Formula, Space group, Method, Remark, net spin moment [μ_B/atom]
Cu2TaO4, P21/c, r2SCAN, -, 0.00
Zn2InCrS5, P63/mmc, r²SCAN+rVV10, the magnetic order is undecided, 0.33
Cr2GaC, #194, r2SCAN, -, 0.01
Li3Fe4As4, P4mm, r2SCAN, -, 0.00